First-principles data

According to HISS, the (100) surface of YHOSe in P21/m (10.3 Å film) has an electron affinity of 2.45 eV.

According to AM05, a neutral nitrogen interstitial in Li4Ca3Si2N6 in C2/m (supercell of 30 atoms) has a net spin moment of the cell of 1 μB and a largest spin moment on one atom of 0.332 μB.

According to PET-OMat-S (machine-learned potential), a neutral Al vacancy (site 1 of 3) in GaAlAs2 in P1 (24-atom cell, from the pure elements) has a formation energy of 3.53 eV.

At the rVV10 level, a two-dimensional (2D) nanosheet of Ge3As2P in C2/m (1 ML) shows a cleavage energy of 0.45 J/m2.

According to DFT (r2SCAN), KNa2Au3AsP in R3m has a bulk modulus of 34 GPa.

According to DFT (LDA), Mg5YAg6 intermetallic in P2/m has a density of states within about 0.4 eV of the Fermi level of 0.353 states/eV per atom.

At the rSCAN level, Sb substituting for P in H6PNO4 in I-42d (1 in 4) (remark: doubtful: it includes the strain energy of another functional's geometry) shows a substitution energy of 5.06 eV.

According to HSE12s, the (010) facet of BaSn2Te3 (barium tin telluride) in P-1 (20.9 Å thick) has a computed smallest direct gap of 0.839 eV.

According to HSE12s, Sn2TeS6 in P-31m has a computed smallest direct gap of 2.014 eV.

At the hybrid DFT (HSE06) level, a tantalum atom occupying a niobium lattice site (12-fold site) in Nb5Te4 (niobium telluride) in I4/m (1 out of 15) (remark: doubtful: it includes the strain energy of another functional's geometry) shows a substitution energy of 0.22 eV.

According to hybrid DFT (HSE06), a neutral missing sulfur atom (site 3 of 5) in Pb7S5SeTe in Cm (42-atom cell, chemical potentials of the pure elements) (remark: doubtful: it includes the strain energy of another functional's geometry) has a formation energy of 2.26 eV.

According to DFT (r2SCAN), a lead atom occupying a lithium lattice site in Li2VF6 (lithium vanadium fluoride) in P42/mnm (1 out of 8) has a lattice constant a of 4.741 Å, a lattice constant c of 9.332 Å, a mean distance from the doped site to its 6 nearest neighbours of 2.423 Å and a change in volume per atom of 11.81 %.